Computed values

- Re diffusion along the Σ5 (310)[001] symmetric tilt grain boundary in bcc Mo: GGA-PBEsol (remark: the same calculation in r2SCAN missed its lab check) Q ∥ [001] (incl. any defect formation) 2.60 eV, Q ∥ [13̄0] (incl. any defect formation) 2.73 eV, change in diffusion activation energy from bulk to boundary (direction of lowest activation energy) -1.72 eV, effective boundary activation energy with segregation, Qgb + E_seg, minus the bulk activation energy (lowest-Q direction) -1.88 eV
- amorphous mixed oxide of indium, gallium and zinc in the atomic proportions 3:2:1, In atom (bonded to 5 O; 3.83 Å from the defect) at an O vacancy holding one H (charge -1; as H on metal; the missing O was bonded to 1 In, 1 Ga and 2 Zn; nearest metals Ga at 1.8 Å, Zn at 2.1 Å, In at 2.4 Å, Zn at 2.7 Å and Ga at 3.2 Å): r2SCAN meta-GGA (remark: not checked against measurements; a learned potential made the glass; it may ionize in a larger cell; metals trap two of the electrons, and in HSE06 such forms are almost never as stable as charge +1; without the cell's charged background, about 0.2 eV higher per unit of positive charge; with the core hole its sign may differ) In 1s binding energy shift without final-state effects, relative to the In average in the defect-free film 0.19 eV, initial-state In 1s core-level binding energy shift relative to the same atom in the defect-free structure 0.08 eV
- Cu (Fm3̄m), Zn-F complex formed by replacing two Cu atoms with one Zn and one F, 108-site supercell, 3.94 Å apart on lattice sites 3.57 Å apart, no shared host neighbours: r2SCAN meta-GGA closest F-Cu contact 2.23 Å, offset Δr(F) from the lattice site 0.41 Å
- wurtzite GaN (P63mc), As on N's site next to Cd on Ga's site, charge 0, spin 1/2, about Cs symmetry, nucleus: Ga with 4 N at 1.91 to 1.97 Å, 3.31 Å from the atom with the most spin: PBEsol on HSE06 geometries (remark: the isotropic part lacks core polarization) gallium-69 contact hyperfine constant -8.57 MHz, b(⁶⁹Ga) (axial hf term, A∥ = a + 2b) 0.51 MHz
- InGaZnO4 (P2/m), Sn on Ga's site next to a vacancy of Zn, with its cations ordered, net spin 1 μB at charge 0 and 0 μB at charge -1: r2SCAN meta-GGA (remark: one charge is never the lowest (negative U)) mass-weighted atomic displacement between the relaxed 0 and -1 charge states 0.96 amu^½ Å, largest shift in atomic position between the relaxed 0 and -1 charge states 0.04 Å
- the aqueous cleavage of the Sn-O bond of Sn(CH3)2(OH)-OSn(OH)2CH3 (a cluster model of a tin-oxo resist) by water, 3 further explicit waters, in pure water, hydrolysis: LC-ωPBE-D3(BJ)/SMD//B3LYP-D4 (remark: this method missed its lab check; includes the metal's uptake of water; the metal may hold too few waters; forms with a further bridge, which can be much lower, were left out) ΔGRC relative to isolated reactants (T = 25 °C) 0.1 kJ mol⁻¹, G_rel of the product complex (25 °C, reference: infinitely separated reactants) 6.1 kJ mol⁻¹
- aqueous [Cr(C2H5O7P2)(OH)(H2O)3]⁻, octahedral, quartet, ligand bound by 2 phosphoryl O, protonated at alcohol O and phosphoryl O; ligand, in any protonation state: 1-hydroxyethane-1,1-diphosphonate: B3LYP-D4/C-PCM with no outer waters O–H bond length for the most positively charged H 0.973 Å, vibrational ZPE 487.6 kJ mol⁻¹, coordination number of the Cr center 6
- the gas-phase abstraction SiH2I2 + Br → SiHI2 + HBr: PBE0-D3(BJ)//ωB97X-D3(BJ) (remark: the same calculation in ωB97M-V missed its lab check on activation energies; the saddle lies below the separated products) activation enthalpy ΔH‡ at 298 K for the doublet pathway from isolated reactants -35.1 kJ mol⁻¹
- GaAs, complex of a N-for-As substitution and a Sn-for-Ga substitution, charge 0, spin 1/2, about C3v symmetry, nucleus: Ga with 1 N at 2.03 Å and 3 As at 2.47 to 2.52 Å, 2.03 Å from the atom with the most spin, mean of 3 alike: r2SCAN on HSE06 geometries (remark: a mean over unlike nuclei or directions) atomic spin population (Voronoi partitioning) 0.017 electrons
- the reaction Hf(NH)F2* → Hf(HF)NF* on Hf/N-terminated HfN(100): harmonic transition-state theory on rev-vdW-DF2 (remark: this method missed its lab check on barriers; probably too high; no saddle, and the path may rise further) lg(k_fwd/s⁻¹) at 200 °C -15.0, lg(k_fwd/s⁻¹) at 300 °C -10.1, lg(k_fwd/s⁻¹) at 400 °C -6.6
- monoclinic (P21/c) HfO2 with Si on 6.25% of the cation sites and Ti on 6.25% of the cation sites, stress-free, one quasi-random Hf28Si2Ti2O64 cell: r2SCAN+rVV10 (remark: a more distorted form of the stress-free monoclinic phase is lower) average transverse effective charge Z*T of Si 4.29 e, average transverse effective charge Z*T of Hf 5.13 e, average transverse effective charge Z*T of Ti 5.22 e, average transverse effective charge Z*T of O -2.54 e
- amorphous gallium zinc oxide (1:1 Ga:Zn) with one O replaced by Cl, charge -1, as a chloride ion, with two electrons trapped near it, with Cl bonded to Zn at 2.52 Å, Zn at 2.72 Å: r2SCAN meta-GGA (remark: a learned potential made the glass; in a larger cell the conduction band may take its electrons; the ion has left its site, so it's more like an interstitial near a neutral vacancy) highest defect-mode frequency in the harmonic, fixed-host approximation 217 cm⁻¹, net charge on that Cl (Bader partitioning) -0.72 e
- amorphous SiO2 with 4.1 OH per nm², gain peak (mostly the antisymmetric C-H stretch of CH3 bonded to O) in the infrared difference spectrum (after less before, reacting groups only, field normal to the surface, 20 cm-1 line width) of the step O-H* + Si(nPr)(OMe)3 → O-Si(OMe)3* + C3H8, 1.5 nm² cell: r2SCAN+rVV10 (remark: such values missed their lab check in r2SCAN+rVV10; one small patch, and a learned potential made the glass; the product may have lower forms) vibrational frequency in the harmonic approximation 3111 cm⁻¹
- gas-phase reaction between SiH₂Cl₂ and GeH₂ yielding the insertion product GeH₂ClSiH₂Cl: transition-state theory with Eckart tunneling on ωB97M-V//ωB97X-D3(BJ) (remark: this method missed its lab check on rates; may be far slower at low pressure) log10(k∞/cm³ molecule⁻¹ s⁻¹) at 100 °C -15.6, log10(k∞/cm³ molecule⁻¹ s⁻¹) at 200 °C -15.2, log10(k∞/cm³ molecule⁻¹ s⁻¹) at 300 °C -14.9, log10(k∞/cm³ molecule⁻¹ s⁻¹) at 400 °C -14.6
- amorphous indium gallium oxide with an atomic In:Ga ratio of 1:1, O atom (bonded to 2 In and 1 Ga at 1.83 to 2.10 Å), defect-free quenched configuration #6: LAK on r2SCAN geometries (remark: such values missed their lab check; a learned potential made the glass) ¹⁷O quadrupolar coupling constant C_Q 3.72 MHz
- monoclinic HfO₂ (P2₁/c), complex of a Sr-for-Hf substitution and an O-site vacancy, charge -1, spin 1/2, on the O site with 3 Hf at a mean 2.08 Å, about C1 symmetry, nucleus: Sr with 6 O at 2.27 to 2.54 Å, part of the defect, 3.74 Å from the atom with the most spin: DD-PBE0 on HSE06 geometries ⁸⁷Sr quadrupolar coupling constant CQ 98.1 MHz, atomic spin population (Voronoi partitioning) 0.160 electrons
- single silver adatom at a close-packed step of Ta(110): r2SCAN+rVV10 (remark: this method missed its lab check on barriers; the slab's magnetism may be an artefact) activation energy for adatom hopping along the foot of the step 0.313 eV
- amorphous indium zinc oxide with an atomic In:Zn ratio of 2:1, In atom (neighbours O at 2.11, 2.12, 2.21 and 2.22 Å; H at 1.79 Å; nearest metal In at 3.24 Å; 1.79 Å from the defect) at an O vacancy holding two H (charge +2; as one H on metal and a hydroxyl; the missing O was bonded to 4 In; nearest metals In at 1.9 Å, In at 2.4 Å, In at 2.5 Å, In at 2.9 Å and Zn at 3.5 Å): r2SCAN ΔSCF (remark: not checked against measurements; a learned potential made the glass; without the cell's charged background, about 0.2 eV higher per unit of positive charge) In 3d chemical shift in binding energy, referenced to the average of all In sites in the defect-free film 0.27 eV
- rutile TiO₂ (P4₂/mnm), Ni-for-Ti substitution, charge -1, spin 1/2, about C2h symmetry, nucleus: Ni with 6 O at 1.91 to 2.05 Å, part of the defect and with the most spin: DD-PBE0 on HSE06 geometries atomic spin population (Voronoi partitioning) 0.880 electrons
- amorphous indium gallium oxide with an atomic In:Ga ratio of 1:2, metal atom (of those within 4 Å) whose 1s level changes most at interstitial H (charge +1): r2SCAN ΔSCF (remark: not checked against measurements; a learned potential made the glass; some sites include a lasting rearrangement of the glass) 1σ width of the Ga 2p core-level shift (CLS) distribution for the 21 sites where that species is Ga 0.22 eV
- amorphous In-Ga-Zn oxide (In:Ga:Zn = 1:3:2), O atom (bonded to 2 In, 1 Ga and 1 Zn at 1.88 to 2.22 Å), defect-free, quenched sample 8: LAK on r2SCAN geometries (remark: such values missed their lab check; a learned potential made the glass; the sign means little, as η is near 1) ¹⁷O quadrupolar coupling constant C_Q 2.82 MHz
- SiO₂/4H-SiC(112̄0), O vacancy (charge +2; 2.0 Å into the amorphous SiO2 from the interface; nearest its centre are O at 1.4 Å, Si at 1.8 Å and Si at 2.3 Å) in a stack: PBEsol on HSE06 geometries (remark: atoms' shifts narrowly missed their lab check; one small model of the interface; atoms move off their sites) change in initial-state Si 2p binding energy caused by the defect at one atom 2.9 Å from its centre 2.08 eV, change in initial-state O 1s binding energy caused by the defect at one atom 3.0 Å from its centre 1.71 eV, change in initial-state Si 2p binding energy caused by the defect at one atom 3.3 Å from its centre 1.42 eV, change in initial-state O 1s binding energy caused by the defect at one atom 3.5 Å from its centre 0.74 eV, initial-state O 1s BE shift due to the defect for the atom with the lower of 2 distinct values 3.6 Å from its center 1.45 eV, initial-state ΔBE(O 1s) due to the defect (single atom, higher ΔBE of 2 site types 3.6 Å from defect center) 3.58 eV
- amorphous mixed oxide of indium, gallium and zinc in the atomic proportions 2:3:1, In atom (neighbours O at 2.11, 2.18, 2.18 and 2.20 Å; H at 1.79 Å; nearest metal Ga at 2.82 Å; 1.79 Å from the defect) at interstitial H (charge -1; as H on metal; nearest metals In at 1.8 Å, In at 2.1 Å, Ga at 2.7 Å, Ga at 2.8 Å and In at 3.2 Å): r2SCAN meta-GGA (remark: not checked against measurements; a learned potential made the glass; the structure isn't a minimum in HSE06; usually not the lowest form at this charge; includes a lasting rearrangement of the glass; without the cell's charged background, about 0.2 eV higher per unit of positive charge; with the core hole its sign may differ) In 1s binding energy shift without final-state effects, relative to the In average in the defect-free film 0.54 eV, initial-state In 1s core-level binding energy shift relative to the same atom in the defect-free structure -0.01 eV
- Zr–O bond-breaking reaction between OH⁻ and ZrF₃-OSi(OH)₃ (zirconium silicate in the cluster approximation) under aqueous conditions, 3 extra explicit H2O, [etchant] = 1 M, hydrolysis pathway: ωB97M-V/SMD//B3LYP-D4 (remark: this method missed its lab check; includes the metal's uptake of water; the metal may hold too few waters; forms with a further bridge, which can be much lower, were left out) ΔGRC relative to isolated reactants (T = 25 °C) -129.9 kJ mol⁻¹, transition-state Gibbs energy with respect to the separated reactants (Zr–O scission, 25 °C) -83.5 kJ mol⁻¹, G_rel of the product complex (25 °C, reference: infinitely separated reactants) -108.3 kJ mol⁻¹
- NiSi (Pnma), random substitution of silicon by chlorine, concentration 24% on the silicon sublattice, 12.0 per 100 sites overall, frozen ions, orientationally averaged: PBEsol + Kubo-Greenwood (remark: a cell changed shape, which a film might not allow) ρ0 191 micro-ohm cm, ρ_res/c (c = defect concentration) 16 μΩ cm per % of sites
- ZrCl₄ adsorbate on a clean InAs(110) substrate, associative (non-dissociative) adsorption at 0.64 nm⁻²: RPBE-D3//r2SCAN+rVV10 (remark: the same calculation in r2SCAN+rVV10 missed its lab check) energy of adsorption, negative when adsorption is favorable -1.02 eV
- Rh (Fm-3m), free-standing 2.96 nm thick (110) film, 22 atomic layers, 300 K, current along [1-10]: PBEsol + non-self-consistent spin-orbit coupling on rescaled r2SCAN geometries (remark: not checked against measurements; functionals differ widely on its moments) Sharvin conductance per unit width 62.3 G₀/nm, ballistic conductance per unit area 1.64 ×10¹⁵ S/m², ballistic conductance per unit area normalised by its bulk value 0.719, bulk-normalized conductivity (CRTA, same τ as bulk) 0.559
- monoclinic ZrO₂, Mn-for-Zr substitution, net spin moment: 4 μB for charge -1, 5 μB for charge -2: r2SCAN meta-GGA (remark: the host also self-traps holes; such values missed their lab check) photoluminescence linewidth at 0 K for recombination of a valence-band hole with the defect in charge state -2 0.49 eV
- TaC (Fm3̄m), Fe-for-Ta substitution: PBEsol on r2SCAN geometries Fe magnetic moment 2.50 Bohr magnetons
- amorphous Ga-Zn oxide (Ga:Zn = 1:5), O atom (bonded to 4 Zn; 3.83 Å from the defect) at an O vacancy holding two H (charge +2; as one H on metal and a hydroxyl; the missing O was bonded to 1 Ga and 3 Zn; nearest metals Ga at 1.8 Å, Zn at 1.9 Å, Zn at 2.5 Å, Ga at 3.2 Å and Zn at 3.2 Å): HSE06 on r2SCAN geometries (remark: such values missed their lab check; a learned potential made the glass) ¹⁷O quadrupolar coupling constant C_Q 1.92 MHz
- IrO2 (P42/mnm), Si on O's site: PBEsol on r2SCAN geometries (remark: not checked against measurements) Si impurity formation energy, referenced to bulk Si and O₂ 3.51 eV
- T-phase (P4mm) PbZr₀.₅Ti₀.₅O₃ (001) layer between two grounded Rh (001) contacts, 17-cation-plane film ending in (Zr,Ti)O₂, chemically ordered alloy, fcc Rh lattice-matched to the film, atomically abrupt single-domain model: LDA on r2SCAN+rVV10 geometries (remark: not checked against measurements; the electrode is strained by up to 6.0%; a band edge may be pinned at the Fermi level) electric field in the film perpendicular to the interfaces (positive in the polarisation direction) -2.6 MV/cm